We ran DFT (PBEsol) on a (11-20) slab of trigonal cesium potassium cadmium antimonide CsKCd2Sb2 (P-3m1) (7.2 Å slab) and found that its electron affinity (EA) is 3.28 eV.
When I(Te) in tetragonal Cu2SiTe4 (I-42m) (dopant: I, 3.12%) is calculated with DFT (PBEsol), the D(E) averaged from about 0.4 eV below to about 0.4 eV above EF is 0.565 states/eV per atom.
When a neutral Pd vacancy in Rh4PdAl5 (P4/mmm) (40-atom cell, from the pure elements) is calculated with rev-vdW-DF2 (remark: doubtful: it includes the strain energy of another functional's geometry), the energy of formation is 1.58 eV.
When a (0 0 1) slab of orthorhombic Ag-In-Bi compound AgInBi (Immm) (11.7 Å slab) is calculated with DFT (r2SCAN) (remark: doubtful), the D(E) averaged from about 0.2 eV below to about 0.2 eV above EF is 0.546 states/eV per atom.
When trigonal chromium palladium telluride Cr2PdTe6 (P-31m) is calculated with DFT (r2SCAN), the D(E) averaged from about 0.2 eV below to about 0.2 eV above EF is 0.377 states/eV per atom, the spin polarization P close to the Fermi level is 16.23 % and the highest spin moment of any atom is 3.069 Bohr magnetons.
When Li3AlGa2S6 (Cm) is calculated with DFT (LDA), the ΔEf is -1.10 eV/atom.
When orthorhombic gallium aluminum nitride GaAl5N6 (Amm2) is calculated with sX-LDA, the calculated maximum gap around the Fermi energy is 3.746 eV and the calculated energy of the lowest unoccupied state relative to the highest occupied state is 3.746 eV.
When the (110) surface of PdCuZnAl (P4mm) (6.4 Å film) is calculated with HISS, the calculated VBM–CBM gap is 0.00 eV.